SiO2(101) surface (α-cristobalite) bearing 4.9 OH/nm² as single silanols, reaction O-Cu(dmap)* + HCOOH → O-Cu(O2CH)* + Hdmap (co-reactant's ligand exchange; following O-H* + Cu(dmap)2 → O-Cu(dmap)* + Hdmap; the grafted Cu is bonded to one O and one OH of the surface; dmap = 1-dimethylamino-2-propoxo), periodic surface cell, 1.63 nm² by rev-vdW-DF2//r²SCAN+rVV10 (remark: not checked against measurements; the reference surface relaxed to a lower form) => reactant adsorption energy (negative if bound) -0.83 eV, reaction energy at the most stable site found, from separated reactants to separated products 0.80 eV
adsorbate-free InAs(001)-β2(2×4), reaction In(CH3)3(g) → In(CH3)2* + CH3* (dissociative adsorption; In(CH3)2 goes to the As atom and CH3 to the In atom) at a threefold atom at the trench's edge and the dimer atom that it bears (bare In and bare As), periodic surface cell, 2.96 nm² by rev-vdW-DF2//r²SCAN+rVV10 (remark: not checked against measurements) => reactant adsorption energy (negative if bound) -0.64 eV, ΔE_rxn from the separated reactants to the product -1.03 eV
Si0.5Ge0.5(100)-(2×1), with one H on each dimer atom, etch step (*GeH)(*Si)2Si(OH) + H2O(g) → (*Si)2Si(OH)2 + *GeH2 (H2O breaking the Si-Ge dimer bond), at the Si that starts bonded to O at 1.66, Si at 2.35, Si at 2.36 and Ge at 2.47 Å, whose 2.47 Å bond breaks, 1.22 nm² cell by HSE06-D3(BJ)//r²SCAN+rVV10 with a ωB97M-V cluster correction (remark: not checked against measurements; one random arrangement of the alloy) => E_ads of the reactant (negative if bound) -0.46 eV
θ-TaN(0001) with 1 ML NH on the bulk-continuation N sites, reaction N-H* + SiMe3(NMe2) → N-SiMe3* + HNMe2 (first ligand exchange), periodic surface cell, 0.89 nm² by r²SCAN+rVV10 (remark: not checked against measurements; its electronic state is in doubt) => reactant adsorption energy (negative if bound) -0.73 eV, E(separated products) − E(separated reactants) -0.38 eV, reaction energy ΔE, separated reactants → adsorbed products (before desorption) -0.83 eV, E_des (product) 0.45 eV
bare InP(110) surface, reaction AlMe3 → AlMe2* + Me* (dissociative adsorption), periodic surface cell, 1.47 nm² by rev-vdW-DF2//r²SCAN+rVV10 (remark: not checked against measurements) => reactant adsorption energy (negative if bound) -1.19 eV, ΔE_rxn from the separated reactants to the product -1.10 eV, reaction energy relative to the separated reactants, product at the best site found -1.18 eV
wurtzite ZnO(10-10) surface, hydroxylated to 3.0 terminal OH nm⁻² and 3.0 bridging OH nm⁻², with 3.0 H2O nm⁻², reaction O-H* + SiH2Cl2 → O-SiH2Cl* + HCl (first ligand exchange), periodic surface cell, 1.34 nm² by r²SCAN+rVV10 (remark: not checked against measurements) => reactant adsorption energy (negative if bound) -1.10 eV, E(separated products) − E(separated reactants) -0.41 eV, reaction energy at the most stable site found, from separated reactants to separated products -0.47 eV, reaction energy ΔE, separated reactants → adsorbed products (before desorption) -0.70 eV, E_des (product) 0.29 eV
otherwise Cl-covered Si(001)-2×1, reaction PH2C(CH3)3(g) → PH2* + C(CH3)3* (dissociative adsorption) at the two atoms of one dimer (bare Si and bare Si), 2.36 nm² cell by RPBE//r²SCAN+rVV10 (remark: not checked against measurements) => reactant adsorption energy (negative if bound) -0.90 eV, ΔE_rxn from the separated reactants to the product -0.63 eV
β-Si3N4(0001) slab capped with 6.0 OH/nm² and 6.0 NH/nm², etch step (*N)2SiF2 + HF(g) → (*N)SiF3 + *NH (HF breaking the Si-N back bond; once the site has reacted with 1 HF; the site also has a dative bond to *NH2), supercell cross-section 1.50 nm² by HSE06-D3(BJ)//r²SCAN+rVV10 (remark: not checked against measurements; the surface is metastable, as it has a lower form) => E_ads of the reactant (negative if bound) -0.65 eV, reaction energy ΔE_r (product relative to isolated reactants) -0.84 eV